Simulation summary

Compound; Symmetry; Theory; Reflectance dip wavelength [nm]; Reflectance R(λ_dip) [%]
CuIn; P6/mmm, No. 191; DFT-r2SCAN; 650; 69
Ti4NSe5; C2/m, No. 12; DFT-r2SCAN; 460; 30